At the vdW-DF3-opt2 level, Zr4CoNi3Bi4 (space group P-43m) (remark: doubtful) shows an energy relative to the composition-weighted average of ZrNiBi and ZrCoBi in their F-43m forms of -3.480 meV/atom.